{"compound": "Zr2CBi2", "space_group": "R-3m", "method": "r²SCAN+rVV10", "flat-surface solar absorptance [%]": 44, "Q_LSP (−ε′/ε″) at 633 nm": 0.00, "reflectance R at λ = 633 nm [%]": 51}
{"compound": "AsSr", "space_group": "P-62m, No. 189", "system": "wavelength: 633, thickness: 10", "method": "PBEsol", "flat-surface solar absorptance [%]": 66, "daylight transmittance at a film thickness of 10 nm [%]": 35, "bandwidth of hyperbolic dispersion [eV]": 0.00, "difference in reflectivity between polarization directions at a wavelength of 633 nm [points]": 25}
{"compound": "PtScSn", "space_group": "Pnma, No. 62", "method": "r²SCAN", "flat-surface solar absorptance [%]": 49, "Q_LSP (−ε′/ε″) at 633 nm": 0.00, "reflectance R at λ = 633 nm [%]": 42}
{"compound": "Sb5Si3Zr4", "space_group": "P-4m2, No. 115", "method": "r²SCAN+rVV10", "flat-surface solar absorptance [%]": 49, "Q_LSP (−ε′/ε″) at 633 nm": 0.00, "reflectance R at λ = 633 nm [%]": 49}
{"compound": "Ba2ClRbSi2", "space_group": "Cmmm, No. 65", "system": "wavelength: 633, thickness: 10", "method": "PBEsol", "flat-surface solar absorptance [%]": 63, "T_vis (10 nm film) [%]": 48, "bandwidth of hyperbolic dispersion [eV]": 0.04}
{"compound": "BaGeNi2", "space_group": "Cmcm, No. 63", "method": "r²SCAN", "flat-surface solar absorptance [%]": 48, "Q_LSP (−ε′/ε″) at 633 nm": 0.06, "reflectance R at λ = 633 nm [%]": 53, "daylight transmittance at a film thickness of 10 nm [%]": 32, "difference in reflectivity between polarization directions at a wavelength of 633 nm [points]": 17, "intermediate-to-maximum principal plasma frequency ratio": 0.92}
{"compound": "SrPd2Ga2", "space_group": "I4/mmm", "method": "r²SCAN", "flat-surface solar absorptance [%]": 29, "Q_LSP (−ε′/ε″) at 633 nm": 1.10, "reflectance R at λ = 633 nm [%]": 71, "daylight transmittance at a film thickness of 10 nm [%]": 46}
{"compound": "AuSb2", "space_group": "Pa-3", "method": "r²SCAN", "flat-surface solar absorptance [%]": 36, "Q_LSP (−ε′/ε″) at 633 nm": 0.11, "reflectance R at λ = 633 nm [%]": 63, "daylight transmittance at a film thickness of 10 nm [%]": 14, "difference in reflectivity between polarization directions at a wavelength of 633 nm [points]": 0, "avg. imaginary dielectric constant from band-to-band transitions (800–2500 nm)": 34.9}